Computed values

Within r2SCAN+D4, the (010) Al3P2Sb surface in Imm2, no. 44 (12.1 Å thick film) is found to have a computed band gap Eg of 0.60 eV.
Within HISS, a thin film exposing the (100) face of Mn2HfP2 (about 8 Å thick, orientation given in the ordered crystal's axes, with rhenium in place of the outermost manganese) is found to have a computed band gap Eg of 0.00 eV.
the (100) GaAu2MgBa surface in I-4m2, no. 119 (8.9 Å thick film) was studied in r2SCAN+SOC, where its computed band gap Eg equals 0.00 eV.
Within TM, CdLaMg in Cmcm, no. 63 is found to have a computed band gap Eg of 0.00 eV.
Within HSE06+D3, a sheet of Hf2SnSe6 in C2/m (2 layers) is found to have a computed band gap Eg of 1.05 eV.
The (101) surface of TiZn in P4/mmm (9.0 Å film) was studied in DFT-HSE06, where its computed band gap Eg equals 0.00 eV.
Within HSE12s, the (10-10) CrTl2NaCl6 surface in P-3m1, no. 164 (17.9 Å thick film) is found to have a computed band gap Eg of 4.15 eV.
Within HISS+SOC, the (010) ordered Hg0.2Zn0.8S0.6Se0.4 surface in Imm2, no. 44 (7.9 Å thick film) is found to have a computed band gap Eg of 2.88 eV.
ordered InTa0.5Nb0.5O4 in P2, no. 3 was studied in DSH, where its computed band gap Eg equals 5.86 eV.
Within DFT-HSE06, ordered Hg0.2Zn0.8Se0.6S0.2Te0.2 in Pm, no. 6 is found to have a computed band gap Eg of 0.19 eV.
Within mBJ, LaBiO2Te in P21/m is found to have a computed band gap Eg of 2.04 eV.
Within DFT-PBEsol, the (100) surface of Pb3S2Se in Immm (8.4 Å film) is found to have a computed band gap Eg of 1.17 eV.